DFT results

Task: estimate the DFT (r2SCAN) result for an O atom (bonded to 2 In, 1 Ga and 1 Zn; 3.68 Å from the defect) at interstitial H (charge -1; as a hydroxyl; nearest metals In at 2.6 Å, Ga at 2.6 Å, Ga at 3.1 Å, In at 3.3 Å and Ga at 3.4 Å) in low-density a-InGaZnO4 model with ρ = 5.53 g·cm⁻³ (remark: such values missed their lab check; a learned potential made the glass; metals trap two of the electrons, and in HSE06 such forms are almost never as stable as charge +1).
Answer: ¹⁷O QCC (C_Q) -2.26 MHz and quadrupolar asymmetry parameter ηQ 0.32